Mo4W5Ta [P4/mmm], (110) slab, 6.7-Å-thick slab
functional: rev-vdW-DF2
remark: doubtful: it includes the strain energy of another functional's geometry
surface energy: 3.52 J/m²